First-principles data

Q: What does binary-encounter-Bethe (BEB) theory on Hartree-Fock orbitals with an ωB97M-V threshold give for gaseous SnClBr3 (name: tribromochlorotin) (remark: not checked against measurements)?
A: The electron-impact ionisation rate coefficient for Maxwellian electrons at kT = 2 eV is 3.2e-16 m³/s, the electron-impact ionisation rate coefficient for Maxwellian electrons at kT = 3 eV is 3.2e-15 m³/s, the electron-impact ionisation rate coefficient for Maxwellian electrons at kT = 5 eV is 2.4e-14 m³/s and the electron-impact ionisation rate coefficient for Maxwellian electrons at kT = 10 eV is 1.3e-13 m³/s.

Q: What does binary-encounter-Bethe (BEB) theory on Hartree-Fock orbitals with an ωB97M-V threshold give for gaseous Hf(SH)3 (name: tris(sulfanyl)hafnium) (remark: not checked against measurements; Hartree-Fock's electronic state may differ from DFT's)?
A: The electron-impact ionisation rate coefficient for Maxwellian electrons at kT = 2 eV is 8.3e-16 m³/s, the electron-impact ionisation rate coefficient for Maxwellian electrons at kT = 3 eV is 5.5e-15 m³/s, the electron-impact ionisation rate coefficient for Maxwellian electrons at kT = 5 eV is 3e-14 m³/s and the electron-impact ionisation rate coefficient for Maxwellian electrons at kT = 10 eV is 1.4e-13 m³/s.

Task: estimate the binary-encounter-Bethe (BEB) theory on Hartree-Fock orbitals with an ωB97M-V threshold result for gaseous Rh(hfac)(CO) (name: carbonyl(hexafluoroacetylacetonato)rhodium) (remark: not checked against measurements; Hartree-Fock's electronic state may differ from DFT's).
Answer: electron-impact ionisation rate coefficient for Maxwellian electrons at kT = 2 eV 4.8e-16 m³/s, electron-impact ionisation rate coefficient for Maxwellian electrons at kT = 3 eV 3.3e-15 m³/s, electron-impact ionisation rate coefficient for Maxwellian electrons at kT = 5 eV 2e-14 m³/s and electron-impact ionisation rate coefficient for Maxwellian electrons at kT = 10 eV 1.2e-13 m³/s

Q: What does binary-encounter-Bethe (BEB) theory on Hartree-Fock orbitals with an ωB97M-V threshold give for gaseous Ni(MeCp)H (name: hydrido(methylcyclopentadienyl)nickel) (remark: not checked against measurements; its ionization threshold is unsure; Hartree-Fock's electronic state may differ from DFT's)?
A: The electron-impact ionisation rate coefficient for Maxwellian electrons at kT = 2 eV is 6.4e-16 m³/s, the electron-impact ionisation rate coefficient for Maxwellian electrons at kT = 3 eV is 4.2e-15 m³/s, the electron-impact ionisation rate coefficient for Maxwellian electrons at kT = 5 eV is 2.3e-14 m³/s and the electron-impact ionisation rate coefficient for Maxwellian electrons at kT = 10 eV is 1.1e-13 m³/s.

Q: What does binary-encounter-Bethe (BEB) theory on Hartree-Fock orbitals with an ωB97M-V threshold give for gaseous HfH2 (name: hafnium dihydride) (remark: not checked against measurements; Hartree-Fock's electronic state may differ from DFT's; spin-contaminated)?
A: The electron-impact ionisation rate coefficient for Maxwellian electrons at kT = 2 eV is 1e-15 m³/s, the electron-impact ionisation rate coefficient for Maxwellian electrons at kT = 3 eV is 5.1e-15 m³/s, the electron-impact ionisation rate coefficient for Maxwellian electrons at kT = 5 eV is 2.1e-14 m³/s and the electron-impact ionisation rate coefficient for Maxwellian electrons at kT = 10 eV is 7.5e-14 m³/s.

Q: What does binary-encounter-Bethe (BEB) theory on Hartree-Fock orbitals with an ωB97M-V threshold give for gaseous PbOCl2 (name: dichlorooxolead) (remark: not checked against measurements; too low, as an outer core shell is left out)?
A: The electron-impact ionisation rate coefficient for Maxwellian electrons at kT = 2 eV is 1.8e-16 m³/s, the electron-impact ionisation rate coefficient for Maxwellian electrons at kT = 3 eV is 1.7e-15 m³/s, the electron-impact ionisation rate coefficient for Maxwellian electrons at kT = 5 eV is 1.3e-14 m³/s and the electron-impact ionisation rate coefficient for Maxwellian electrons at kT = 10 eV is 7.2e-14 m³/s.

Task: estimate the binary-encounter-Bethe (BEB) theory on Hartree-Fock orbitals with an ωB97M-V threshold result for gaseous [AlH3]2 (name: aluminium trihydride dimer) (remark: not checked against measurements).
Answer: electron-impact ionisation rate coefficient for Maxwellian electrons at kT = 2 eV 1.8e-16 m³/s, electron-impact ionisation rate coefficient for Maxwellian electrons at kT = 3 eV 1.8e-15 m³/s, electron-impact ionisation rate coefficient for Maxwellian electrons at kT = 5 eV 1.3e-14 m³/s and electron-impact ionisation rate coefficient for Maxwellian electrons at kT = 10 eV 6.7e-14 m³/s

Q: What does binary-encounter-Bethe (BEB) theory on Hartree-Fock orbitals with an ωB97M-V threshold give for gaseous [Cu(iPr-amd)]2 (name: (N,N'-diisopropylacetamidinato)copper dimer) (remark: not checked against measurements; its ionization threshold is unsure; Hartree-Fock's electronic state may differ from DFT's)?
A: The electron-impact ionisation rate coefficient for Maxwellian electrons at kT = 2 eV is 1.5e-15 m³/s, the electron-impact ionisation rate coefficient for Maxwellian electrons at kT = 3 eV is 9.7e-15 m³/s, the electron-impact ionisation rate coefficient for Maxwellian electrons at kT = 5 eV is 6e-14 m³/s and the electron-impact ionisation rate coefficient for Maxwellian electrons at kT = 10 eV is 3.2e-13 m³/s.

Q: What does binary-encounter-Bethe (BEB) theory on Hartree-Fock orbitals with an ωB97M-V threshold give for gaseous Ti(NH2)2 (name: diamidotitanium) (remark: not checked against measurements; Hartree-Fock's electronic state may differ from DFT's)?
A: The electron-impact ionisation rate coefficient for Maxwellian electrons at kT = 2 eV is 7.9e-16 m³/s, the electron-impact ionisation rate coefficient for Maxwellian electrons at kT = 3 eV is 4e-15 m³/s, the electron-impact ionisation rate coefficient for Maxwellian electrons at kT = 5 eV is 1.8e-14 m³/s and the electron-impact ionisation rate coefficient for Maxwellian electrons at kT = 10 eV is 7.7e-14 m³/s.

Task: estimate the binary-encounter-Bethe (BEB) theory on Hartree-Fock orbitals with an ωB97M-V threshold result for gaseous AlHBr2 (name: dibromohydridoaluminium) (remark: not checked against measurements).
Answer: electron-impact ionisation rate coefficient for Maxwellian electrons at kT = 2 eV 2.6e-16 m³/s, electron-impact ionisation rate coefficient for Maxwellian electrons at kT = 3 eV 2.5e-15 m³/s, electron-impact ionisation rate coefficient for Maxwellian electrons at kT = 5 eV 1.7e-14 m³/s and electron-impact ionisation rate coefficient for Maxwellian electrons at kT = 10 eV 8.6e-14 m³/s

Q: What does binary-encounter-Bethe (BEB) theory on Hartree-Fock orbitals with an ωB97M-V threshold give for gaseous SnMe3(CH2tBu) (name: trimethyl(neopentyl)tin) (remark: not checked against measurements)?
A: The electron-impact ionisation rate coefficient for Maxwellian electrons at kT = 2 eV is 5.6e-16 m³/s, the electron-impact ionisation rate coefficient for Maxwellian electrons at kT = 3 eV is 4.7e-15 m³/s, the electron-impact ionisation rate coefficient for Maxwellian electrons at kT = 5 eV is 3.2e-14 m³/s and the electron-impact ionisation rate coefficient for Maxwellian electrons at kT = 10 eV is 1.8e-13 m³/s.

Q: What does binary-encounter-Bethe (BEB) theory on Hartree-Fock orbitals with an ωB97M-V threshold give for gaseous Ti(OMe)3 (name: trimethoxotitanium) (remark: not checked against measurements; Hartree-Fock's electronic state may differ from DFT's)?
A: The electron-impact ionisation rate coefficient for Maxwellian electrons at kT = 2 eV is 3.7e-16 m³/s, the electron-impact ionisation rate coefficient for Maxwellian electrons at kT = 3 eV is 2.7e-15 m³/s, the electron-impact ionisation rate coefficient for Maxwellian electrons at kT = 5 eV is 1.8e-14 m³/s and the electron-impact ionisation rate coefficient for Maxwellian electrons at kT = 10 eV is 9.9e-14 m³/s.

Q: What does binary-encounter-Bethe (BEB) theory on Hartree-Fock orbitals with an ωB97M-V threshold give for gaseous SiCl(OMe)2 (name: chlorodimethoxosilicon) (remark: not checked against measurements)?
A: The electron-impact ionisation rate coefficient for Maxwellian electrons at kT = 2 eV is 3.3e-16 m³/s, the electron-impact ionisation rate coefficient for Maxwellian electrons at kT = 3 eV is 2.4e-15 m³/s, the electron-impact ionisation rate coefficient for Maxwellian electrons at kT = 5 eV is 1.6e-14 m³/s and the electron-impact ionisation rate coefficient for Maxwellian electrons at kT = 10 eV is 8.6e-14 m³/s.

Task: estimate the binary-encounter-Bethe (BEB) theory on Hartree-Fock orbitals with an ωB97M-V threshold result for gaseous FeI2(CO)2 (name: dicarbonyldiiodoiron) (remark: not checked against measurements; its ionization threshold is unsure; Hartree-Fock's electronic state may differ from DFT's; a ground state's spin is unsure).
Answer: electron-impact ionisation rate coefficient for Maxwellian electrons at kT = 2 eV 9.3e-16 m³/s, electron-impact ionisation rate coefficient for Maxwellian electrons at kT = 3 eV 6.4e-15 m³/s, electron-impact ionisation rate coefficient for Maxwellian electrons at kT = 5 eV 3.4e-14 m³/s and electron-impact ionisation rate coefficient for Maxwellian electrons at kT = 10 eV 1.5e-13 m³/s

Task: estimate the binary-encounter-Bethe (BEB) theory on Hartree-Fock orbitals with an ωB97M-V threshold result for gaseous OiPr (name: isopropoxyl radical) (remark: not checked against measurements).
Answer: electron-impact ionisation rate coefficient for Maxwellian electrons at kT = 2 eV 8.8e-17 m³/s, electron-impact ionisation rate coefficient for Maxwellian electrons at kT = 3 eV 9.4e-16 m³/s, electron-impact ionisation rate coefficient for Maxwellian electrons at kT = 5 eV 7.8e-15 m³/s and electron-impact ionisation rate coefficient for Maxwellian electrons at kT = 10 eV 5e-14 m³/s

Q: What does binary-encounter-Bethe (BEB) theory on Hartree-Fock orbitals with an ωB97M-V threshold give for gaseous RhCp2 (name: bis(cyclopentadienyl)rhodium) (remark: not checked against measurements; Hartree-Fock's electronic state may differ from DFT's)?
A: The electron-impact ionisation rate coefficient for Maxwellian electrons at kT = 2 eV is 2.3e-15 m³/s, the electron-impact ionisation rate coefficient for Maxwellian electrons at kT = 3 eV is 1e-14 m³/s, the electron-impact ionisation rate coefficient for Maxwellian electrons at kT = 5 eV is 4.8e-14 m³/s and the electron-impact ionisation rate coefficient for Maxwellian electrons at kT = 10 eV is 2.1e-13 m³/s.

Task: estimate the binary-encounter-Bethe (BEB) theory on Hartree-Fock orbitals with an ωB97M-V threshold result for gaseous SiMe3(tBu) (name: (tert-butyl)trimethylsilane) (remark: not checked against measurements).
Answer: electron-impact ionisation rate coefficient for Maxwellian electrons at kT = 2 eV 3.9e-16 m³/s, electron-impact ionisation rate coefficient for Maxwellian electrons at kT = 3 eV 3.6e-15 m³/s, electron-impact ionisation rate coefficient for Maxwellian electrons at kT = 5 eV 2.6e-14 m³/s and electron-impact ionisation rate coefficient for Maxwellian electrons at kT = 10 eV 1.5e-13 m³/s

Task: estimate the binary-encounter-Bethe (BEB) theory on Hartree-Fock orbitals with an ωB97M-V threshold result for gaseous TeO2(OH) (name: hydroxodioxotellurium) (remark: not checked against measurements).
Answer: electron-impact ionisation rate coefficient for Maxwellian electrons at kT = 2 eV 7.9e-17 m³/s, electron-impact ionisation rate coefficient for Maxwellian electrons at kT = 3 eV 8.4e-16 m³/s, electron-impact ionisation rate coefficient for Maxwellian electrons at kT = 5 eV 6.9e-15 m³/s and electron-impact ionisation rate coefficient for Maxwellian electrons at kT = 10 eV 4.3e-14 m³/s

Q: What does binary-encounter-Bethe (BEB) theory on Hartree-Fock orbitals with an ωB97M-V threshold give for gaseous GeCl2(OH)2 (name: dichlorodihydroxygermane) (remark: not checked against measurements)?
A: The electron-impact ionisation rate coefficient for Maxwellian electrons at kT = 2 eV is 1e-16 m³/s, the electron-impact ionisation rate coefficient for Maxwellian electrons at kT = 3 eV is 1.2e-15 m³/s, the electron-impact ionisation rate coefficient for Maxwellian electrons at kT = 5 eV is 1.1e-14 m³/s and the electron-impact ionisation rate coefficient for Maxwellian electrons at kT = 10 eV is 6.7e-14 m³/s.

Q: What does binary-encounter-Bethe (BEB) theory on Hartree-Fock orbitals with an ωB97M-V threshold give for gaseous CoCp (name: (cyclopentadienyl)cobalt) (remark: not checked against measurements; Hartree-Fock's electronic state may differ from DFT's)?
A: The electron-impact ionisation rate coefficient for Maxwellian electrons at kT = 2 eV is 1e-15 m³/s, the electron-impact ionisation rate coefficient for Maxwellian electrons at kT = 3 eV is 5.3e-15 m³/s, the electron-impact ionisation rate coefficient for Maxwellian electrons at kT = 5 eV is 2.5e-14 m³/s and the electron-impact ionisation rate coefficient for Maxwellian electrons at kT = 10 eV is 1.1e-13 m³/s.

Task: estimate the binary-encounter-Bethe (BEB) theory on Hartree-Fock orbitals with an ωB97M-V threshold result for gaseous MoHF (name: fluorohydridomolybdenum) (remark: not checked against measurements; Hartree-Fock's electronic state may differ from DFT's).
Answer: electron-impact ionisation rate coefficient for Maxwellian electrons at kT = 2 eV 2.5e-16 m³/s, electron-impact ionisation rate coefficient for Maxwellian electrons at kT = 3 eV 1.8e-15 m³/s, electron-impact ionisation rate coefficient for Maxwellian electrons at kT = 5 eV 1e-14 m³/s and electron-impact ionisation rate coefficient for Maxwellian electrons at kT = 10 eV 4.7e-14 m³/s

Task: estimate the binary-encounter-Bethe (BEB) theory on Hartree-Fock orbitals with an ωB97M-V threshold result for gaseous Co(CO)2(NO)(NH3) (name: amminedicarbonyl(nitrosyl)cobalt) (remark: not checked against measurements; its ionization threshold is unsure; Hartree-Fock's electronic state may differ from DFT's; spin-contaminated).
Answer: electron-impact ionisation rate coefficient for Maxwellian electrons at kT = 2 eV 4.2e-16 m³/s, electron-impact ionisation rate coefficient for Maxwellian electrons at kT = 3 eV 2.4e-15 m³/s, electron-impact ionisation rate coefficient for Maxwellian electrons at kT = 5 eV 1.3e-14 m³/s and electron-impact ionisation rate coefficient for Maxwellian electrons at kT = 10 eV 7.1e-14 m³/s

Task: estimate the binary-encounter-Bethe (BEB) theory on Hartree-Fock orbitals with an ωB97M-V threshold result for gaseous Ti(OMe)4(OH2) (name: aquatetramethoxotitanium) (remark: not checked against measurements; Hartree-Fock's electronic state may differ from DFT's).
Answer: electron-impact ionisation rate coefficient for Maxwellian electrons at kT = 2 eV 2.9e-16 m³/s, electron-impact ionisation rate coefficient for Maxwellian electrons at kT = 3 eV 2.8e-15 m³/s, electron-impact ionisation rate coefficient for Maxwellian electrons at kT = 5 eV 2.1e-14 m³/s and electron-impact ionisation rate coefficient for Maxwellian electrons at kT = 10 eV 1.3e-13 m³/s

Q: What does binary-encounter-Bethe (BEB) theory on Hartree-Fock orbitals with an ωB97M-V threshold give for gaseous SiMe3(nPr) (name: trimethyl(propyl)silane) (remark: not checked against measurements)?
A: The electron-impact ionisation rate coefficient for Maxwellian electrons at kT = 2 eV is 3.2e-16 m³/s, the electron-impact ionisation rate coefficient for Maxwellian electrons at kT = 3 eV is 3.1e-15 m³/s, the electron-impact ionisation rate coefficient for Maxwellian electrons at kT = 5 eV is 2.3e-14 m³/s and the electron-impact ionisation rate coefficient for Maxwellian electrons at kT = 10 eV is 1.3e-13 m³/s.